With LDA on r2SCAN+rVV10 geometries, we obtain for a shorted capacitor of wurtzite Al0.86Sc0.14N (0001) between W-ended WN(0001) electrodes (8 cation planes thick, ordered alloy with zigzag chains of the rarer cation, NiAs-type WN strained to fit the film, abrupt single-domain model) (remark: the same calculation in HSE06 missed its lab check) a φ<sub>Bn</sub> at the interface where P points from the electrode into the film of 1.06 eV, an electron Schottky barrier height with polarization pointing toward the interface of 1.75 eV, a depth of the valence-band maximum below the electrode Fermi level (P away from the interface) of 2.31 eV and a p-type Schottky barrier with polarisation pointing towards the interface of 1.61 eV. Calculations on the gas-phase protolysis MoHCp(CO)3 + HCOOH → Mo(HCOO)Cp(CO)3 + H2 with transition-state theory with Eckart tunneling on PBE0-D3(BJ)//ωB97X-D3(BJ) (remark: the same calculation in ωB97M-V missed its lab check on rates) yield a log10 of the high-pressure-limit rate constant (cm³ molecule⁻¹ s⁻¹) at 100 °C of -39.5, a log10 of the high-pressure-limit rate constant (cm³ molecule⁻¹ s⁻¹) at 200 °C of -34.2, a log10 of the high-pressure-limit rate constant (cm³ molecule⁻¹ s⁻¹) at 300 °C of -30.7 and a log10 of the high-pressure-limit rate constant (cm³ molecule⁻¹ s⁻¹) at 400 °C of -28.1. Calculations on the band of the twist of CH2 bonded to C and N (the higher in wavenumber of 2 such; one mode per cell) at the reacting site before the step N-Hf(NH2)(NEtMe)2* + NH3 → N-Hf(NH2)2(NEtMe)* + HNEtMe (earlier: Hf(NEtMe)4 binds at N-H and loses NEtMe as HNEtMe, then NH3 replaces the grafted group's NEtMe with NH2, releasing HNEtMe) on NH<sub>2</sub>/NH-terminated β-Si<sub>3</sub>N<sub>4</sub>(0001) (6.0 NH<sub>2</sub> nm⁻², 6.0 NH nm⁻²) (cell area 1.5 nm²) with rev-vdW-DF2 (remark: such values missed their lab check in r2SCAN+rVV10) yield a harmonic frequency of 1290 cm-1. With r2SCAN+rVV10, we obtain for Al_1 on Zn(0001) an adatom–Zn bond length (shortest) at the lowest-barrier diffusion transition state of 2.60 angstrom, a transition-state height above the clean surface's topmost atom, for the lowest-barrier hop of 2.11 angstrom, a Bader charge at the saddle point of the lowest-barrier hop of 0.43 e and an unsigned Hirshfeld spin moment of the adatom in the transition state for the easiest hop of 0.00 μB. With GGA-PBEsol, we obtain for chemical (antisite) disorder in cubic CoSi<sub>2</sub> (Fm-3m) (long-range order parameter S = 0.50 (S = 1 fully ordered, S = 0 fully random), ferromagnetic starting moments) (remark: the lattice partly rebuilt itself on relaxing; a cell changed shape, which a film might not allow; not fully relaxed) a DOS at E<sub>F</sub> of 0.43 states/(eV atom) and an energy per atom relative to the perfect crystal of 0.305 eV per atom. Calculations on a surface N atom (bonded to 5 Ti, and to C of the adsorbate; level with the adsorbate-free surface's top heavy atom) beside intact adsorbed CH2 on bare TiN (100) substrate (adsorbed at an areal density of 0.86/nm²) with PBEsol ΔSCF on r2SCAN+rVV10 geometries (remark: its lab check passed, but had no case like this) yield an E<sub>B</sub>(N 1s) (E<sub>F</sub> = 0, calibrated to one experimental line) of 398.12 eV and a N 1s core-level shift with respect to the substrate line of 0.69 eV. Calculations on Al(C<sub>2</sub>H<sub>5</sub>)F<sub>2</sub>* → Al(C<sub>2</sub>H<sub>5</sub>)F* + F* on the Al-terminated NiAl(100) surface with harmonic transition-state theory on r2SCAN+rVV10//rev-vdW-DF2 (remark: the same calculation in rev-vdW-DF2 missed its lab check on barriers) yield a log10(k<sub>1</sub>/s⁻¹), forward step, T = 200 °C of 7.0, a log10(k<sub>1</sub>/s⁻¹), forward step, T = 300 °C of 8.1, a log10(k<sub>1</sub>/s⁻¹), forward step, T = 400 °C of 8.8, a log10 of the reverse rate constant in s⁻¹ at 300 °C, per site at unit coverages of 8.6 and a log10 of the reactive sticking probability at 300 °C of 0.0. Calculations on the band of the O-H stretch of OH bonded to Ga (one mode per cell) at the reacting site before the step O-H* + HfCl4 → O-HfCl3* + HCl on amorphous InGaZnO<sub>4</sub> surface with 6.9 OH groups per nm² (cell area 1.2 nm²) with GGA-PBEsol (remark: not checked against measurements; one small patch, and a learned potential made the glass) yield an absolute IR intensity A per cell (E-field perpendicular to the surface) of 11 km/mol.